DFT results

According to PBE+U, cubic holmium vanadium oxide Ho2V2O7 (Fd-3m, No. 227) has an average volume per atom of 11.7 Å³/atom.

According to PET-MAD-S 1.6 (machine-learned potential), tetragonal calcium magnesium chloride CaMgCl4 (P4/mmm, No. 123) has an average volume per atom of 23.1 Å³/atom.

At the PET-MAD-S 1.6 (machine-learned potential) level, tetragonal lead tin selenide PbSn4Se5 (I4/mmm, No. 139) (+2.4% equibiaxial strain in (001)) shows an average volume per atom of 29.1 Å³/atom.

At the PBE level, orthorhombic potassium vanadium antimonide KVSb4 (Pnma, No. 62) shows an average volume per atom of 30.3 Å³/atom.